B3LYP-D4/C-PCM run on intermediate of the WO2(OH)-OWO2OH + H3PO4 reaction (WO3 cluster model, W–O cleavage, in water), 6 further explicit waters, etchant at 1 mol/L, a path on which the metal first binds the new group; at this point: with the bond whole and a new group other than water on the metal finished: W-O distance (bond to the leaving group) = 1.896 Å
B3LYP-D4/C-PCM run on second transition state of W-O bond cleavage in the WO3 cluster model WO2(OH)-OWO2OH by H2O2 in aqueous solution, the O-O bond of H2O2 retained, 3 further explicit waters, etchant at 1 mol/L, a path on which the metal first binds the new group; at this point: H transfer finished: W-O distance (bond to the leaving group) = 1.971 Å, magnitude of the imaginary frequency = 406 cm-1